Simulation summary

formula, case, theory, remark, transition level above valence band of β-Ga2O3 (+1/0) [eV]
interstitial O near the interface of amorphous Al2O3 on β-Ga2O3(-201), "0.7 Å into the β-Ga2O3 from interface 1, bonded to 3 Ga at charge +1, bonded to 3 Ga at charge -2", TASK, one site in one model; the defect moves or rebonds away from this site; the same calculation in HSE06 missed its lab check, 0.62
Al on Ga's site near the interface of amorphous SiO2 on β-Ga2O3(-201), site 2.5 Å deep in the β-Ga2O3 layer from interface 1, r2SCAN, one site in one model; a metastable level in HSE06; the same calculation in HSE06 missed its lab check, 0.03